Simulation summary

crystal & space group & system & functional & PBEsol equilibrium volume [Å³ per atom] & formation energy calculated with the PBEsol functional [eV atom⁻¹] \\
\hline
orthorhombic AuK3 & Cmcm & compare: mixture & GGA-PBEsol & 45.16 & -0.089 \\